Calculated properties

At the r2SCAN meta-GGA level, Cu3Al [C2/m, monoclinic] shows a K_0 of 152 GPa. At the r2SCAN meta-GGA level, Sc5O6 [C2/m, monoclinic] shows a K_0 of 166 GPa. At the r2SCAN meta-GGA level, BaThFe6Ir2Sb24 [R-3, rhombohedral] shows a formation enthalpy of -0.21 eV per atom. According to r2SCAN+U, CuTa2O6 [Pbcn, orthorhombic] has a modulus of rigidity (G) of 73 GPa and a Young's modulus E of 189 GPa. According to r2SCAN+U, LuCu6Ta7O22 [P-1, triclinic] has a formation enthalpy of -2.58 eV per atom. At the r2SCAN+rVV10 level, the (100) surface of Zr11Sn2Te3 [F222] shows a surface formation energy of 1.49 J/m². At the r2SCAN meta-GGA level, IrSi2(1 1 1) [Fm-3m, cubic] shows an E_vac − E_F of 5.09 eV. At the r2SCAN+rVV10 level, La5Sn3O [P63/mcm, hexagonal] shows a ρ_calc of 6.82 g/cm³, a ΔE vs. competing phases of 32 meV per atom, an energy of cohesion of 5.24 eV per atom and a DOS at the Fermi level of 0.47 per eV per atom.